{"compound": "CsCl-type CoFe", "system": "at 10 GPa", "method": "r²SCAN", "net magnetization [μB/atom]": 2.37, "lab value": "CoFe (Pm-3m) at ambient pressure: saturation moment per atom = 2.5 μB (0 K)"}
{"compound": "Au2Mn", "space_group": "I4/mmm", "system": "under biaxial strain of +1.6% in the (001) plane", "method": "vdW-DF-cx", "net magnetization [μB/atom]": 1.34, "lab value": "unstrained Au2Mn (I4/mmm): saturation moment per atom = 1.16 μB (in a saturating field, field-induced ferromagnetic state, above 20 kOe)"}
{"compound": "Ni4Si6Zr3", "space_group": "I4/mmm", "method": "PBE", "net magnetization [μB/atom]": 0.00}
{"compound": "BiMn2O7V", "space_group": "Cm", "system": "under biaxial strain of +2% in the (001) plane", "method": "PBE0", "net magnetization [μB/atom]": 0.73}
{"compound": "Fe3SSe2", "space_group": "P4/nmm", "method": "LDA", "net magnetization [μB/atom]": 0.00}
{"compound": "Mn4O3S3", "space_group": "R32", "system": "+1.5% biaxial strain in the (0001) plane", "method": "r²SCAN", "net magnetization [μB/atom]": 0.00}
{"compound": "Cs2Mn2O3", "space_group": "P2_1/c", "method": "r²SCAN", "net magnetization [μB/atom]": 0.00}
{"compound": "CoNi3O12Sb4", "space_group": "P-1", "method": "r²SCAN", "net magnetization [μB/atom]": 0.05}
{"compound": "FeP3Sr2", "space_group": "P2_1/c", "method": "PBE", "net magnetization [μB/atom]": 0.00}
{"compound": "BCoNi", "space_group": "Fmmm", "method": "PBE", "net magnetization [μB/atom]": 0.23}
{"compound": "SSe3VW", "space_group": "P3m1", "system": "fixed WMoSSe3 cell", "method": "PBE", "net magnetization [μB/atom]": 0.15}
{"compound": "N3Ru2Zr", "space_group": "I4/mmm", "method": "LDA", "net magnetization [μB/atom]": 0.15}
{"compound": "AgAlCo2", "space_group": "Fm-3m", "method": "PBE", "net magnetization [μB/atom]": 0.47}
{"compound": "ordered Zr0.5Ti0.5Br1.5Cl1.5", "space_group": "P31m", "system": "+1% equibiaxial strain in (0001), other strain components zero", "method": "PBE+D3(BJ)", "net magnetization [μB/atom]": 0.04}
{"compound": "FePt3", "space_group": "Pm-3m", "system": "fixed Ni3Fe cell", "method": "PBE", "net magnetization [μB/atom]": 0.82, "lab value": "unstrained FePt3 (disordered fcc, Fm-3m): saturation moment per atom = 1 μB (disordered by cold working, low temperature)"}
{"compound": "TiCrO2Cl2", "space_group": "Pmm2", "method": "r2SCAN+rVV10", "net magnetization [μB/atom]": 0.67}
{"compound": "InMnO3", "space_group": "P63cm", "method": "r²SCAN", "net magnetization [μB/atom]": 0.00}
{"compound": "Co13Ta11V2", "space_group": "R-3m", "method": "PBE", "net magnetization [μB/atom]": 0.10}
{"compound": "AgVS2O8", "space_group": "C2/m", "method": "PBE+U", "net magnetization [μB/atom]": 0.17}
{"compound": "CrGe3Sm", "space_group": "P6_3/mmc", "method": "PBEsol", "net magnetization [μB/atom]": 1.40}
{"compound": "B5Eu2Os3", "space_group": "C2", "method": "PBE+U", "net magnetization [μB/atom]": 1.40}
{"compound": "Au3Be3HgMn", "space_group": "R3", "system": "under biaxial strain of +3% in the (0001) plane", "method": "PBE", "net magnetization [μB/atom]": 0.00}
{"compound": "Gd3AlC", "space_group": "Pm-3m", "system": "-0.5% biaxial strain in the (001) plane", "method": "revPBE", "net magnetization [μB/atom]": 4.28}
{"compound": "Fe2LaO6Y", "space_group": "Pmc2_1", "method": "PBE+U", "net magnetization [μB/atom]": 0.00}
{"compound": "α-O4Sr2V", "method": "SCAN", "net magnetization [μB/atom]": 0.14}
{"compound": "Fe6NiPt", "space_group": "P4/mmm", "system": "under biaxial strain of -1.5% in the (110) plane", "method": "LDA", "net magnetization [μB/atom]": 2.10}
{"compound": "Cr5Si6Sr5", "space_group": "Cm", "method": "PBEsol", "net magnetization [μB/atom]": 0.21}
{"compound": "B2CoFe", "space_group": "Amm2", "method": "LDA", "net magnetization [μB/atom]": 0.18}
{"compound": "Co3Pd2", "space_group": "R-3m", "system": "under biaxial strain of +1.6% in the (001) plane", "method": "LDA", "net magnetization [μB/atom]": 1.17}
{"compound": "lacunar spinel GaMo4Se8", "method": "LDA", "remark": "doubtful: the smearing may have much effect on the result", "net magnetization [μB/atom]": 0.00}
{"compound": "Sr2RuNbO6", "space_group": "P4/mmm", "system": "-1% uniaxial strain along [110]", "method": "PBE", "net magnetization [μB/atom]": 0.12}
{"compound": "ordered NaMnP0.25As0.75", "space_group": "P4mm", "system": "under biaxial strain of +1.6% in the (100) plane", "method": "PBEsol", "net magnetization [μB/atom]": 0.00}